Simulation summary

With DFT-PBE, we obtain for rhombohedral nickel hafnium oxide NiHfO3 (R-3, rhombohedral) an electron effective mass m* of 2.38 m₀. With PBE0, we obtain for delafossite CuAlO2 (R-3m) a calculated smallest valence-to-conduction band gap at the same k-point of 4.751 eV. With PET-OMAD-S (machine-learned potential), we obtain for 2H-SiC (P63mc, hexagonal) (-1.5% uniaxial strain along [0001]) an E(ε) − E(0) of 4.086 meV per atom and a longitudinal stress in uniaxial tension (+) or compression (−) of -8.533 GPa. Calculations on Rb2PdTe2 (Immm) (+3% biaxial strain in the (001) plane) with DFT (LDA) yield an E(ε) − E(0) of 11.57 meV per atom and a mean in-plane stress (negative in compression) of 1.936 GPa. With MACE-MPA-0 (machine-learned potential), we obtain for orthorhombic ordered W0.5Mo0.5IrO4 (Pmmm, orthorhombic) (remark: doubtful: it relaxed to a cell whose proportions differ from the given one's by over 8%; without LO-TO splitting) an ω_max(Γ) of 555 cm⁻¹. Calculations on monoclinic PbSi5Ge6 (C2, monoclinic) with DFT-PBEsol yield a minimum optical phonon frequency ω_min at the Γ point (imaginary modes negative) of 55.95 cm⁻¹. With DFT-HSE06, we obtain for a free-standing 2D crystal of ordered AuGaS1.5Te0.5 a calculated bandgap of 0.00 eV. Calculations on monoclinic AuAg7InSn intermetallic (Pm, monoclinic) (-0.8% uniaxial strain along [001]) with DFT-PBEsol yield a near-Fermi-level density of states (DOS, window half-width ≈ 0.2 eV) of 0.306 states/eV per atom, an E(ε) − E(0) of 0.305 meV per atom and a longitudinal stress in uniaxial tension (+) or compression (−) of -0.640 GPa.